Simulation summary

barium copper silver oxide BaCuAgO2 [No. 15] by DFT (LDA) (remark: doubtful: it includes the strain energy of another functional's geometry) => formation energy referenced to the I41/amd phases of BaCu2O2 and BaAg2O2 -10.44 meV per atom